[r2SCAN on HSE06 geometries] monoclinic HfO2 in P21/c, Co on Hf's site, charge +2, spin 3/2, about C1 symmetry, nucleus: Hf with 7 O at 2.02 to 2.30 Å, 3.85 Å from the atom with the most spin (remark: hardly checked against measurements for such a metal; a lower, rearranged state exists; the ground state is unsure; the isotropic part lacks core polarization): A_iso(¹⁷⁷Hf) = -9.23 MHz, ¹⁷⁷Hf dipolar HFC A_dip (A∥ = A_iso + 2A_dip) = -0.38 MHz